Simulation summary

| Crystal | Space group | Method | Static permittivity |
|---|---|---|---|
| monoclinic WLu₂O₆ | P2/c | r2SCANh | 19.8 |
| Sr2HfO4 | Pbca | r2SCAN | 25.2 |
| rhombohedral Ca₂SrLi₂Ge₂Te₄Se₂ | R3̄m | r2SCAN+rVV10 | 51.7 |
| orthorhombic Ti₂MnCu₂O₈ | Pmn2₁ | r2SCAN+U, with HSE06's ε∞ | 19.5 |